Calculated properties

Calculations on N_{O}–C_{O} in monoclinic zirconia in P21/c (charge +2, spin 1/2, on the O site with 3 Zr at a mean 2.09 Å and the O site with 3 Zr at a mean 2.09 Å, about C1 symmetry, nucleus: Zr with 6 O at 2.04 to 2.29 Å and 1 C at 2.41 Å, 2.41 Å from the atom with the most spin) with DD-PBE0 on HSE06 geometries (remark: hardly checked against measurements for such a metal; the orbital term is left out, and may be large; the isotropic part lacks core polarization) yield a Zr-91 spin-dipolar hyperfine constant A_dip (A∥ = A_iso + 2A_dip) of -5.08 MHz.

With HSE, we obtain for W_{Hf} in ordered Hf0.5Zr0.5O2 in Pc (polar orthorhombic phase, Hf and Zr in alternate (001) planes, charge -1, spin 3/2, about C1 symmetry, nucleus: Zr with 7 O at 2.05 to 2.29 Å, 3.42 Å from the atom with the most spin) (remark: hardly checked against measurements for such a metal; the isotropic part lacks core polarization) a Zr-91 spin-dipolar hyperfine constant A_dip (A∥ = A_iso + 2A_dip) of -0.28 MHz.